Simulation summary

Sn2BiNbO6, nanosheet, isotropic in-plane strain of +1.6% | DFT (PBEsol) | strain energy: 4.740 meV per atom | average in-plane stress σ_2D (+ tensile, − compressive): 1.864 N/m
tetragonal ordered Cd0.2Zn0.8Se (I-4m2, no. 119), ε_[001] = -1%, uniaxial | DFT (PBE) | strain energy: 0.331 meV per atom | uniaxial stress (+ tensile, − compressive): -0.411 GPa
TiN, ε_[110] = -0.75%, uniaxial | MEAM (force field) | strain energy: 0.724 meV per atom | uniaxial stress (+ tensile, − compressive): -3.268 GPa
WMoN2 (P3m1), +1.5% biaxial strain in the (0001) plane, other dimensions held | DFT-LDA (remark: doubtful) | strain energy: 11.47 meV per atom
SnSe, nanosheet, isotropic in-plane strain of +2.25% | DFT-LDA | strain energy: 8.927 meV per atom | average in-plane stress σ_2D (+ tensile, − compressive): 1.323 N/m
HfTa2ZrSi4 (Pmm2), +1% biaxial strain in the (001) plane | DFT (PBE) (remark: doubtful) | strain energy: 2.417 meV per atom
trigonal Bi5SbSe2Te7 (P3m1, no. 156), -0.5% (0001) biaxial strain | rVV10 | strain energy: 0.342 meV per atom | ⟨σ_∥⟩ (tension positive): -0.330 GPa
RbKMg2F6 (P4/mmm), -2.4% biaxial strain in the (001) plane, other dimensions held | DFT (PBE) | strain energy: 8.398 meV per atom | ⟨σ_∥⟩ (tension positive): -4.281 GPa